First-principles data

Pt3Pd2Zn4 (11-20) surface in P-3m1, trigonal, 6.4 Å thick film by BLYP -> N(E) within ~0.2 eV of E_F 0.347 states/eV per atom
Ti2MoAl in P4/mmm, tetragonal by r²SCAN+SOC -> formation enthalpy -0.37 eV/atom